Calculated properties

With hybrid DFT (HSE06), we obtain for N on O's site next to a vacancy of In in bixbyite In2O3 (space group Ia-3) (charge +1, spin 1/2, on the In site with 6 O at a mean 2.19 Å, about C1 symmetry, nucleus: In with 6 O at 2.12 to 2.30 Å, 3.04 Å from the atom with the most spin) (remark: this charge is never the stable one; the isotropic part lacks core polarization) a principal ¹¹⁵In hyperfine value (smallest in size) of 118 MHz, a principal ¹¹⁵In hyperfine value (middle in size) of 118 MHz and a principal ¹¹⁵In hyperfine value (largest in size) of 135 MHz.